According to r2SCAN+U, SrMnOF4 in P21/m has a magnetic moment per atom of 0.00 μ_B/atom.
At the GGA-PBE level, FeCN2 in R-3m shows a magnetic moment per atom of 0.00 μ_B/atom.
At the GGA-PBE level, GaTl₄Cl₅ in I4, no. 79 shows a magnetic moment per atom of 0.00 μ_B/atom.
According to r²SCAN, Ba3Pd2O7 in I4/mmm has a magnetic moment per atom of 0.00 μ_B/atom.
According to r²SCAN, Rb₂SnB₂O₆ in R3̄m, no. 166 has a magnetic moment per atom of 0.00 μ_B/atom.
At the r2SCAN+U level, Fe₂YBaO₅ in Pmma, no. 51 shows a magnetic moment per atom of 0.00 μ_B/atom.
At the r²SCAN level, Mn8Al9Si7 in P4mm (remark: the magnetic order is undecided) shows a magnetic moment per atom of 0.04 μ_B/atom.
At the HSE level, YZn3N3 in R3m shows a magnetic moment per atom of 0.00 μ_B/atom.
At the r²SCAN level, RuMnLa₂O₆ in P2₁/c, no. 14 (remark: the magnetic order is undecided) shows a magnetic moment per atom of 0.30 μ_B/atom.
According to r²SCAN, Ni₅CaGe₃ in Cmcm, no. 63 has a magnetic moment per atom of 0.00 μ_B/atom.
According to r2SCAN+rVV10, VScBa₂O₆ in Fm3̄m, no. 225 has a magnetic moment per atom of 0.00 μ_B/atom.
At the r2SCAN+rVV10 level, Ga₂MgTe₄ in Pc, no. 7 shows a magnetic moment per atom of 0.00 μ_B/atom.
According to r2SCAN+rVV10, BiPdCs₃ in Cmcm, no. 63 has a magnetic moment per atom of 0.00 μ_B/atom.
According to GGA-PBE, Ni₂Sc₃Li₃Ge₃ in P3m1, no. 156 has a magnetic moment per atom of 0.00 μ_B/atom.
According to HSE, Sr₅BaO₆ in Cmmm, no. 65 has a magnetic moment per atom of 0.00 μ_B/atom.
According to r²SCAN, Ba2Mn3CoAs4 in C2/c has a magnetic moment per atom of 0.00 μ_B/atom.